Calculated properties

Diffusion of interstitial Co in rhombohedral AlLaO₃ (path: the lowest for long-range travel, charge 0) was studied in HSE06 hybrid DFT (remark: not checked against measurements), where its migration energy ΔEm equals 1.41 eV. Diffusion of interstitial Rh in Ti (P6₃/mmc, hexagonal) was studied in r2SCAN meta-GGA (remark: not checked against measurements; activation energies built on it missed their lab check), where its migration energy for three-dimensional diffusion equals 0.35 eV. Diffusion of interstitial Os in AlCTa₂ (P6₃/mmc, hexagonal) was studied in r2SCAN meta-GGA (remark: not checked against measurements), where its activation energy for migration within the (001) plane equals 0.65 eV, its Em (3D), upper bound equals 7.14 eV and its formation energy of the highest transition state for Os migration, referenced to bulk Os equals 2.29 eV. Within optB86b-vdW on r²SCAN geometries, Si diffusing by the vacancy mechanism in N₃Nb₄ (I4/mmm, tetragonal) (on the Nb sublattice, in a pair with one Nb vacancy) (remark: not checked against measurements; activation energies built on it missed their lab check) is found to have an activation energy for migration within the (001) plane of 3.80 eV, an Em (3D), upper bound of 4.10 eV and a peak energy of the highest impurity–vacancy exchange step, measured from the most strongly bound impurity–vacancy pair of 2.22 eV. Within PBEsol on r²SCAN geometries, diffusion of interstitial Mn in NV₂ (P3̄1m, trigonal) (remark: not checked against measurements; a lower path may be missing) is found to have an activation energy for migration within the (001) plane of 1.32 eV, an Em (3D), upper bound of 1.79 eV and a formation energy of the highest transition state for Mn migration, referenced to bulk Mn of 5.04 eV. Sn migration by the vacancy mechanism in Ni2Al3 (P-3m1) (on Al's site, paired with a vacancy of Al) was studied in RPBE on r²SCAN geometries (remark: not checked against measurements; an upper bound; activation energies built on it missed their lab check), where its activation energy for migration within the (001) plane equals 1.11 eV, its Em (3D), upper bound equals 1.56 eV and its peak energy of the highest impurity–vacancy exchange step, measured from the most strongly bound impurity–vacancy pair equals 0.70 eV. Within RPBE, diffusion of the interstitial O along the coincidence interface of Al-terminated θ-CuAl2(001) with O-terminated α-quartz SiO2(0001) (3:5 coincidence cell, rotation angle 15°, SiO₂ strained by 3.5% and -0.4%) (remark: the same calculation in r2SCAN missed its lab check; an idealized interface) is found to have an Em along [010] of 1.84 eV, an Em along [1̄00] of 1.84 eV, a lowest-direction migration energy relative to bulk of 0.76 eV and a migration barrier in the easiest direction minus the bulk's, plus the segregation energy of -0.32 eV. diffusion of the pair of substitutional Ge and a vacancy on Si sites in bulk C11b WSi2 was studied in RPBE (remark: not checked against measurements), where its activation barrier for migration equals 0.75 eV. Within PBEsol on r²SCAN geometries, vanadium diffusing by the vacancy mechanism in AlMo₃ (Pm3̄n, cubic) (on the Mo sublattice, in a pair with one Mo vacancy) (remark: not checked against measurements; an upper bound; activation energies built on it missed their lab check) is found to have a migration energy for three-dimensional diffusion of 3.26 eV and a peak energy of the highest impurity–vacancy exchange step, measured from the most strongly bound impurity–vacancy pair of 3.06 eV. Within RPBE on r²SCAN geometries, Zn diffusing by the vacancy mechanism in CoSi₂ (Fm3̄m, cubic) (on the Si sublattice, in a pair with one Si vacancy) (remark: not checked against measurements; a structure wasn't relaxed in its final electronic state; an upper bound; activation energies built on it missed their lab check) is found to have a migration energy for three-dimensional diffusion of 1.29 eV and a peak energy of the highest impurity–vacancy exchange step, measured from the most strongly bound impurity–vacancy pair of 0.80 eV. diffusion of the Al vacancy in bulk θ-CuAl2 was studied in DFT (PBEsol) (remark: the same calculation in r2SCAN missed its lab check), where its activation barrier for migration equals 0.52 eV. diffusion of the interstitial H along the coincidence interface of Si-terminated CoSi2(111) with two sheets of graphene (3:7 surface unit cell match, twist angle 10.9°, graphene strain 0.1% and 0.1%) was studied in r²SCAN+rVV10 (remark: the same calculation in r2SCAN missed its lab check; an idealized interface), where its Em along [1̄01] equals 0.65 eV, its Em along [12̄1] equals 0.65 eV, its lowest-direction migration energy relative to bulk equals 0.43 eV and its migration barrier in the easiest direction minus the bulk's, plus the segregation energy equals -1.00 eV. Diffusion of interstitial Fe in GaN (path: the lowest for long-range travel within one plane, charge +1) was studied in DFT (PBEsol) (remark: not checked against measurements), where its migration energy ΔEm equals 0.92 eV. Sn migration by the vacancy mechanism in TiSi2 (Cmcm) (on Si's site, paired with a vacancy of Si, axes a < c < b) was studied in optB86b-vdW on r²SCAN geometries (remark: not checked against measurements; activation energies built on it missed their lab check), where its Em along [100] equals 0.79 eV, its upper bound on Em for in-plane migration in (010) equals 0.80 eV, its Em (3D), upper bound equals 2.31 eV and its peak energy of the highest impurity–vacancy exchange step, measured from the most strongly bound impurity–vacancy pair equals 0.32 eV. Within r2SCAN meta-GGA, Sc diffusing by the vacancy mechanism in AlNTi₂ (P6₃/mmc, hexagonal) (on the Al sublattice, in a pair with one Al vacancy) (remark: not checked against measurements; an upper bound; activation energies built on it missed their lab check) is found to have an activation energy for migration within the (001) plane of 0.83 eV and a peak energy of the highest impurity–vacancy exchange step, measured from the most strongly bound impurity–vacancy pair of 0.45 eV. Os migration by the vacancy mechanism in TiAlN2 (I41/amd) (an ordered alloy, on N's site, paired with a vacancy of N) was studied in PBEsol on r²SCAN geometries (remark: not checked against measurements; activation energies built on it missed their lab check), where its migration energy for three-dimensional diffusion equals 3.41 eV and its peak energy of the highest impurity–vacancy exchange step, measured from the most strongly bound impurity–vacancy pair equals 0.99 eV. Within r2SCAN meta-GGA, Li diffusing by the vacancy mechanism in Ta (Im3̄m, cubic) (on the Ta sublattice, in a pair with one Ta vacancy) (remark: not checked against measurements) is found to have a migration energy for three-dimensional diffusion of 0.90 eV, a peak energy of the highest impurity–vacancy exchange step, measured from the most strongly bound impurity–vacancy pair of 0.42 eV and a solute–vacancy binding enthalpy at 0 K (positive when the pair is bound) of 0.27 eV. Within HSE06 on r²SCAN geometries, Si diffusing by the vacancy mechanism in NV (P6̄m2, hexagonal) (substituting for V, as a complex with a vacant V site) (remark: not checked against measurements; a structure wasn't relaxed in its final electronic state; a hybrid on so coarse a k-mesh is unreliable in a metal; activation energies built on it missed their lab check) is found to have an activation energy for migration within the (001) plane of 2.49 eV. Within r2SCAN meta-GGA, diffusion of the Sc vacancy along the coincidence interface of Al3Sc(111) with N-terminated wurtzite AlN(000-1) (4:13 coincidence cell, rotation angle 13.9°, AlN strained by 3.2% and 3.2%) (remark: this method missed its lab check; an idealized interface) is found to have an Em along [101̄] of 2.75 eV, an Em along [1̄21̄] of 2.97 eV, a lowest-direction migration energy relative to bulk of -1.12 eV and a migration barrier in the easiest direction minus the bulk's, plus the segregation energy of -1.94 eV. Within DFT (PBEsol), Sn migration by the vacancy mechanism in zinc-blende ZnS (F-43m) (path: the lowest for long-range travel, on Zn's site, paired with a vacancy of Zn, charge 0) (remark: not checked against measurements) is found to have a migration energy ΔEm of 1.34 eV. Within r2SCAN meta-GGA, Na diffusing by the vacancy mechanism in CW₂ (P3̄1m, trigonal) (on the W sublattice, in a pair with one W vacancy) (remark: not checked against measurements; activation energies built on it missed their lab check) is found to have a migration energy for three-dimensional diffusion of 3.58 eV and a peak energy of the highest impurity–vacancy exchange step, measured from the most strongly bound impurity–vacancy pair of 3.43 eV. Within RPBE on r²SCAN geometries, diffusion of interstitial Fe in N₃Ta₄ (I4/mmm, tetragonal) (rock-salt (B1) derivative with ordered vacancies) (remark: not checked against measurements) is found to have a migration energy for three-dimensional diffusion of 3.04 eV and a formation energy of the highest transition state for Fe migration, referenced to bulk Fe of 6.59 eV. Within r2SCAN meta-GGA, diffusion of interstitial Sn in NNb (P6̄m2, hexagonal) (remark: not checked against measurements) is found to have an activation energy for migration within the (001) plane of 3.27 eV, an Em (3D), upper bound of 3.50 eV, a formation energy of the highest transition state for Sn migration, referenced to bulk Sn of 17.30 eV, a ΔE (true interstitial − most stable form, on a host atom's site) of 0.55 eV and an activation energy for migration as a true interstitial, with no stop on a host atom's site of 3.01 eV. Within RPBE, the Si adatom on Ni/Si-terminated δ-Ni2Si(101) (without reconstruction, thermodynamically most stable termination) (remark: the same calculation in r2SCAN missed its lab check on pure metals' adatoms) is found to have a migration barrier parallel to [010] of 0.70 eV and an Arrhenius activation energy for diffusion (formation + migration) in direction [010], stoichiometric material at 300 °C of 1.01 eV.